| crystal | system | method | remark | result |
|---|---|---|---|---|
| Mo(110)/a-SiO2/Mo(110) (+1.8 O/nm²) | Mo atom (bonded to 1 O at 2.36 Å, 8 Mo at 2.52 to 3.05 Å and 1 La at 3.10 Å; bonded to the added La; in the electrode's outer plane) at La on Mo's site (1.6 Å into the amorphous SiO2 from the electrode's outer plane) in a stack | DFT-r2SCAN | one small model of the interface; the stack has a lower, rebuilt form; includes a wider rearrangement of the stack; atoms move off their sites | ground-state Bader charge of Mo -0.05 e |
| adsorbate-free Mo(110) | surface Mo atom (bonded to H and 10 Mo, and to Si of the adsorbate; level with the adsorbate-free surface's top heavy atom; one of 2 alike) beside intact adsorbed SiH3, coverage 0.89 per nm² | r²SCAN on r²SCAN+rVV10 geometries | at best metastable, as a reacted form is lower | ground-state Bader charge of Mo 0.13 e; Q_Bader of Mo (final state, incl. core-hole charge) -0.35 e |
| 2H-MoS2 | tungsten–carbon complex (W_Mo–C_S), 2H polytype, at the measured lattice, charge 0, atom: Mo with 1 C at 2.02 Å and 5 S at 2.41 to 2.44 Å, 2.0 Å from the defect | DFT-r2SCAN | - | ground-state Bader charge of Mo 1.32 e; Bader charge difference Δq of Mo (defective minus pristine crystal) 0.06 e |